Computed values

| Crystal | Case | Theory | Remark | Result |
|---|---|---|---|---|
| InGaZnO$_{4}$ in a low-density amorphous state at 5.24 g/cm³ | Ga atom (bonded to 4 O; 3.28 Å from the defect) at interstitial H (charge -1; as H on metal; nearest metals In at 1.8 Å, Zn at 2.7 Å, Zn at 2.7 Å, Ga at 2.9 Å and Ga at 3.3 Å) | r2SCAN meta-GGA | such values missed their lab check; a learned potential made the glass; usually not the lowest form at this charge | nuclear quadrupole coupling constant C_Q of ⁷¹Ga 22.6 MHz; η (EFG) 0.78 |
| S-covered Mo(100) at a coverage of 2.5 S atoms/nm², starting from the clean surface | 0.79 nm² supercell | r2SCAN+rVV10 | r2SCAN+rVV10's magnetism here may be an artefact | pre-modification mean Bader charge of surface Mo that becomes bonded to 1 added S -0.07 e; Q$_{Bader}$ (mean, after modification) of surface Mo bonded to 1 added S 0.14 e; mean interatomic distance, prior to modification, along the Mo–Mo back bonds that stay intact, for surface Mo binding 1 added S 2.709 Å; average backbond length to Mo after the modification for surface Mo bound to 1 of the added S (intact backbonds only) 2.801 Å |
| indium cluster (n = 5) on a bare MgO(100) substrate | lowest-energy flat-lying configuration | r2SCAN+rVV10 | - | shortest In-In distance in the cluster 2.93 Å; d$_{min}$(O_surf) 2.43 Å; net atomic charge summed over the cluster, Bader method -0.21 e; net spin magnetisation of the cluster by Hirshfeld partitioning 0.8 μ_B; adhesion energy of the cluster to the support, without cluster relaxation energy (positive = attractive) 3.09 eV |
| L10 PtZn | single-crystalline, (100) top surface, I ∥ [010], specularity parameter p = 0 at all surfaces | r2SCAN + a Boltzmann size-effect model | not checked against measurements; its bulk resistivity comes from a calculation that missed its lab check | 295 K resistivity of a square nanowire, 5 nm × 5 nm cross-section 35.5 μΩ cm; 295 K resistivity of a square nanowire, 10 nm × 10 nm cross-section 20.0 μΩ cm; 295 K resistivity of a square nanowire, 20 nm × 20 nm cross-section 11.9 μΩ cm |
| amorphous SiO2 with 4.1 OH per nm² | reaction O-[C6H15Si]* + MoCl5 → O-MoCl4* + [C6H15Si]Cl at a full inhibitor layer of (tert-butyl)(dimethylamino)dimethylsilane (bound by SiMe2(tBu)(NMe2) + H* → SiC6H15* + C2H7N; 2.1 per nm²), 1.45 nm² cell | rev-vdW-DF2//r2SCAN+rVV10 | not checked against measurements; a higher saddle may lie on the way; one patch of a glass that a learned potential made; the slab has a lower form | apparent activation energy relative to the separated reactants 2.49 eV; activation barrier relative to the adsorbed state 3.14 eV |
| amorphous oxide with a metal composition of In:Ga:Zn = 5:1:6 | O atom (bonded to 2 In and 1 Zn at 1.86 to 2.08 Å), melt-quench model no. 1, without defects | r2SCAN with semicore states | such values missed their lab check; a learned potential made the glass | ¹⁷O C_Q 3.21 MHz |
| gaseous AlHBr2 | - | PBE0-D3(BJ) | - | Al-Br bond length (central atom to ligand) 2.237 Å; Al-H bond length (central atom to ligand) 1.564 Å; IAO charge on the central Al 0.81 e; central-atom Al net charge from Bader charge analysis 2.27 e |
| bare Cu(111) | full inhibitor layer of acetic acid (bound by AcOH → C2H3O2* + ½ H2), 1.48 nm² cell, 6.7 molecules per nm² | r2SCAN+rVV10 | - | mean oxygen-copper bond length to the surface 2.01 Å; Bader charge of the largest adsorbed moiety of a molecule, averaged over the molecules -0.64 e; shift in the slab cell's dipole moment on inhibitor coverage, relative to the uninhibited surface (positive end towards vacuum counted as positive) 1.23 e Å |